First-principles data

Task: estimate the DFT (r2SCAN) result for Au at the coincidence interface of Cu(111) with bcc Ta(110) (one solute atom per 0.78 nm², matched at 14:10 surface cells, rotated by 10.2°, Ta strained by 3.1% and -2.7%) (remark: this method missed its lab check; an idealized interface, with no sites tried inside the Ta; the conductor would break within itself first).
Answer: Rice-Wang embrittlement energy per solute atom, signed negative for embrittlers and positive for cohesion enhancers, solute ending up on the Ta fracture surface -0.72 eV and change in work of separation per unit area (solute on the Ta fracture surface) -0.15 J/m^2

Task: estimate the DFT (r2SCAN) result for Ni in hcp Ru at the symmetric tilt grain boundary with boundary plane (101̄1) and rotation axis [12̄10] (solute coverage of one atom per 0.66 nm²) (remark: only its sign was checked against measurements).
Answer: Rice-Wang embrittlement energy per solute atom, signed negative for embrittlers and positive for cohesion enhancers, solute at its lowest-energy site on either fracture surface -0.17 eV and areal change in separation energy caused by the solute, for the most favorable site on either fracture surface -0.04 J/m^2

Q: What does DFT (PBEsol) give for Ag substituting for Cu at the (101)[010] symmetric tilt grain boundary in θ-CuAl2 (one solute atom per 0.92 nm²) (remark: not checked against measurements; a lower structure of the clean boundary exists)?
A: The Rice-Wang embrittlement energy per solute atom, signed negative for embrittlers and positive for cohesion enhancers, solute at its lowest-energy site on either fracture surface is -0.52 eV.

Q: What does DFT (PBEsol) give for carbon at the Σ13 (510)[001] symmetric tilt boundary of body-centered cubic Mo (solute coverage of one atom per 0.76 nm²) (remark: only its sign in r2SCAN was checked against measurements)?
A: The Δ(2γ_int) per solute atom in the Rice-Wang model, solute in the as-cleaved position (negative = embrittling) is 0.04 eV.

Q: What does DFT (PBEsol) give for S at the coincidence interface of Cu(111) with Ti(0001) (one solute atom per 0.66 nm², matched at 4:3 surface cells, rotated by 30°, Ti strained by -0.6% and -0.6%) (remark: the same calculation in r2SCAN missed its lab check; an idealized interface, with no sites tried inside the Ti; the conductor would break within itself first)?
A: The Rice-Wang embrittlement energy per solute atom, signed negative for embrittlers and positive for cohesion enhancers, solute ending up on the Cu fracture surface is -0.78 eV.

Q: What does DFT (r2SCAN) give for N-doped Σ13 (510)[001] symmetric tilt grain boundary in fcc Cu (solute coverage of one atom per 0.98 nm²) (remark: only its sign was checked against measurements)?
A: The Δ(2γ_int) per solute atom in the Rice-Wang model, solute in the as-cleaved position (negative = embrittling) is -0.46 eV and the work of separation with solute minus that without, per area (solute not moved to another surface site after cleavage) is -0.08 J/m^2.

Task: estimate the RPBE result for CoSi₂ (fluorite, C1), Σ11 (113)[11̄0] symmetric tilt GB, Ta on Si site (solute coverage of one atom per 0.94 nm²) (remark: not checked against measurements; the fracture surfaces are metastable).
Answer: Rice-Wang embrittlement energy per solute atom, signed negative for embrittlers and positive for cohesion enhancers, solute at its lowest-energy site on either fracture surface 0.09 eV

Task: estimate the RPBE result for interstitial H segregated to the (103)[010] STGB of C11b-structured WSi₂ (solute coverage of one atom per 1.00 nm²) (remark: not checked against measurements).
Answer: Rice-Wang embrittlement energy per solute atom, signed negative for embrittlers and positive for cohesion enhancers, solute at its lowest-energy site on either fracture surface -1.54 eV